Simulation summary

| Crystal | Space group | System | Functional | Remark | ω_max(Γ) [cm^-1] |
|---|---|---|---|---|---|
| MoNb5N6 | P-6m2, #187 | - | MACE-MPA-0 (machine-learned potential) | without LO-TO splitting | 596 |
| HfAuCu | P4/nmm, #129 | - | PBEsol | without LO-TO splitting | 195 |
| Ba2TiOS3 | Immm, #71 | - | PBEsol | doubtful: two programs disagree under PBEsol; without LO-TO splitting | 336 |
| LuScZnIn | I4/mmm, #139 | +3% biaxial strain in the (110) plane | PET-MAD-S 1.6 (machine-learned potential) | without LO-TO splitting | 189 |